Calculations on V2MoMn in F-43m with HSE03 yield a volume of 12.8 Å³ per atom.
With MS2, we obtain for CsBeBrCl2 in Cc (remark: doubtful) a hole mass (harmonic mean over directions) of 2.629 m_e.
In the lab, Zn2SiO4 (willemite, R-3) shows a band gap of 5.4 eV. Calculations on Zn2SiO4-V in Imma with vdW-DF2 yield a theoretical smallest direct gap of 2.896 eV.
Calculations on β-WP2 with MS2 yield a density of states within about 0.2 eV of the Fermi level of 0.177 states/eV per atom.
Calculations on SnSiC2 in Cm with BEEF-vdW yield a density of states within about 0.4 eV of the Fermi level of 0.052 states/eV per atom.
With r2SCAN+SOC, we obtain for NbCu2Ag in P4/mmm a volume of 14.6 Å³ per atom.
Calculations on BaSr3H4N4 in Imm2 with SCAN yield a volume of 15.8 Å³ per atom.
Calculations on Pb2SnS2Se in P3m1 with HSEsol yield a volume of 25.9 Å³ per atom.